| Crystal | Case | Theory | Remark | Harmonic wavenumber (intensity-weighted mean) [cm-1] |
|---|---|---|---|---|
| bare Si(100), with buckled dimers (p(2×2)) | band of the rock of CH3 bonded to C (mixed with the C-C stretch of CH3 bonded to C; N-C stretch of CH3 bonded to N; the 3rd highest in wavenumber of 4 such; 2 modes per cell) at the reacting site after the step Hf(NEtMe)4 → Hf(NEtMe)3* + NEtMe*, 1.2 nm² cell | rev-vdW-DF2 | the product may have lower forms | 990 |
| α-cristobalite SiO₂(101) slab bearing 4.9 single silanols (≡Si-OH) per square nanometer of surface | band of the bend of CH bonded to two C and Hf (the 4th highest in wavenumber of 5 such; 6 modes per cell) at the reacting site after the step O-H* + Hf(MeCp)2Me(OMe) → O-Hf(MeCp)2(OMe)* + CH4, supercell cross-section 1.6 nm² | rev-vdW-DF2 | such values missed their lab check in r2SCAN+rVV10; the product may have lower forms | 825 |